DFT results

Cu2SnBi [P-6m2] | PBE | DOS near E_F (about ±0.2 eV) 0.405 states/eV per atom | direction-averaged ω_p 7.365 eV | in-plane Drude plasma frequency 7.766 eV | c-axis unscreened plasma energy 6.490 eV | direction-averaged ρλ 9.862 10⁻¹⁶ Ω m² | in-plane ρλ product 9.049 10⁻¹⁶ Ω m²
Sn4Ge5C [R3m] | r2SCAN | DOS near E_F (about ±0.2 eV) 0.167 states/eV per atom
monoclinic ordered NiSi0.25Ge0.75 [Cm], -2.4% [100] uniaxial strain | PBE | DOS near E_F (about ±0.2 eV) 0.377 states/eV per atom
HfNbCN [R3m] | PBE | DOS near E_F (about ±0.2 eV) 0.325 states/eV per atom | Fermi-surface average of v_F 6.847 10⁵ m/s